compound	case	functional	remark	isotropic ¹⁷O hyperfine coupling [MHz]	principal ¹⁷O hyperfine value (smallest in size) [MHz]	principal ¹⁷O hyperfine value (middle in size) [MHz]	principal ¹⁷O hyperfine value (largest in size) [MHz]
non-crystalline InGaZnO$_4$ formed by cooling at 270 kelvin per picosecond	O atom (neighbours Ga at 1.86 Å (which has 4 O), In at 2.11 Å (3 O), In at 2.22 Å (5 O); 4.03 Å from the defect) at an O vacancy holding one H (charge 0; as H on metal; the missing O was bonded to 2 In and 1 Ga; nearest metals In at 2.0 Å, In at 2.1 Å, Ga at 2.2 Å, Ga at 3.4 Å and In at 3.5 Å)	DFT-r2SCAN	not checked against measurements; a learned potential made the glass; the structure isn't a minimum in HSE06; this form is never the stable one in HSE06	-31.7	-22.5	-22.7	-49.9